## (11-20)-oriented Al2CS surface [R3m], thickness t = 13.8 Å
HSE06@PBE results
calculated smallest valence-to-conduction band gap at the same k-point: 1.708 eV